MgAu5Zn in #123 / r²SCAN / average interband ε₂ between 800 and 2500 nm 39
CeCr2Si2C in #123 / r²SCAN / average interband ε₂ between 800 and 2500 nm 32